Calculated properties

Compound, Space group, Case, Theory, Remark, Result
hexagonal SrAuAs, "P6_3/mmc, hexagonal", -, PET-MAD-S 1.6 (machine-learned potential), -, average volume per atom 25 Å³ per atom
RbNiSbF6, P3, -, PBEsol+DMFT, -, maximum dynamically screened moment of a d shell in the paramagnetic state 1.932 μ_B; maximum instantaneous local moment of a d shell 1.949 μ_B
InLaTe2, R3m, -, DFT-r2SCAN, -, lowest zone-centre optic mode frequency (negative when imaginary) 41.95 cm^-1
tetragonal TaCu2Al, "P4/mmm, tetragonal", -, DFT-r2SCAN, -, "electronic DOS in a window of about ±0.2 eV centered on the Fermi energy 0.652 states/eV per atom; average vF 3.729 10⁵ m/s; Drude plasma energy ħω_p averaged over directions 4.606 eV; ħω_p,ab 4.325 eV; free-carrier plasma energy in the c direction 5.121 eV; product of resistivity and electron mean free path, averaged over directions 10.86 10⁻¹⁶ Ω m²"
monoclinic BaSr4N2Se2, "C2/m, monoclinic", -, DFT-PBEsol, -, "computed direct gap Eg,dir 0.956 eV"
YCuSn, P63mc, -, SevenNet-l3i5 (machine-learned potential), -, lowest zone-centre optic mode frequency (negative when imaginary) 91.87 cm^-1
monoclinic MgRuGe2O6, "C2/m, monoclinic", -, DFT-HSE06, -, enthalpy of formation -1.5 eV per atom
trigonal ordered Sn0.5Ge0.5, "P-3m1, trigonal", at a pressure of 1 GPa, MACE-MPA-0 (machine-learned potential), -, average volume per atom 29 Å³ per atom
rhombohedral Hf2Ti2Ru, "R-3m, rhombohedral", -, DFT-PBEsol, -, lowest zone-centre optic mode frequency (negative when imaginary) 118.8 cm^-1
Li2TaNbO4, P-3m1, 2 + 2 superlattice, DFT-PBEsol, -, average high-frequency dielectric constant 8.130; Tr(κL)/3 at 300 K 20.88 W/m-K; κph(300 K) perpendicular to the c axis 29.72 W/m-K; lattice thermal conductivity κL along c at 300 K 3.211 W/m-K; average lattice thermal conductivity of the isotopically pure crystal at 300 K 21.12 W/m-K; isotropically averaged refractive index n(λ → ∞) 2.851
Ru3Co2Al5, P2/m, -, DFT-HSE06, -, enthalpy of formation -0.7 eV per atom
tetragonal Ge5C3, "I-42m, tetragonal", -, DFT-PBEsol, doubtful: the gap is so narrow that the bands may be inverted, CBM effective mass 0.12 mₑ